DFT results

the Σ39 (752)[-111] symmetric tilt grain boundary in fcc Al; DFT (r2SCAN) (remark: not checked against measurements); work of separation to the crystal's plain, relaxed faces 1.56 J/m²; work of cleaving the perfect crystal on the boundary's planes 2.22 J/m²
Σ43 (335)[1-10] symmetric tilt grain boundary in diamond-cubic C; DFT (r2SCAN) (remark: not checked against measurements); work of separation to the crystal's plain, relaxed faces 8.87 J/m²; work of cleaving the perfect crystal on the boundary's planes 11.06 J/m²
the Σ5 (001) twist grain boundary in rock-salt TaC; DFT (r2SCAN) (remark: not checked against measurements); work of separation to the crystal's plain, relaxed faces 1.10 J/m²; work of cleaving the perfect crystal on the boundary's planes 3.37 J/m²
the Σ37 (743)[-111] symmetric tilt grain boundary in bcc W; DFT (r2SCAN) (remark: not checked against measurements; may depend on the cell's size); work of separation to the crystal's plain, relaxed faces 5.55 J/m²
Σ7 (111) twist grain boundary in fcc Ag; DFT (r2SCAN) (remark: not checked against measurements); work of separation to the crystal's plain, relaxed faces 1.63 J/m²; work of cleaving the perfect crystal on the boundary's planes 1.84 J/m²
Σ3 [1-10] asymmetric tilt grain boundary joining the (11-1) and (-1-15) planes in rocksalt MgO; DFT (r2SCAN) (remark: not checked against measurements); work of separation to the crystal's plain, relaxed faces 5.75 J/m²; work of cleaving the perfect crystal on the boundary's planes 8.32 J/m²
the Σ7 (0001) twist grain boundary in hcp Re; DFT (r2SCAN) (remark: not checked against measurements); work of separation to the crystal's plain, relaxed faces 4.65 J/m²; work of cleaving the perfect crystal on the boundary's planes 5.53 J/m²
(31-43)-twin boundary in A3-structured Hf; DFT (r2SCAN) (remark: not checked against measurements; may depend on the cell's size; the boundary is a wide layer); work of separation to the crystal's plain, relaxed faces 3.23 J/m²